Simulation summary

At the vdW-DF3-opt2 level, LiBaInS3 (space group Cmcm, #63) shows a crystal density of 4.46 g/cm^3 and a signed distance to the hull of all other phases (positive above) of 16 meV per atom.
At the r2SCAN level, Zr6RuAl2 (space group P-62m, #189) shows a crystal density of 6.28 g/cm^3, a signed distance to the hull of all other phases (positive above) of 34 meV per atom, an E_coh of 5.68 eV/atom and a density of states at the Fermi level of 1.05 per eV per atom.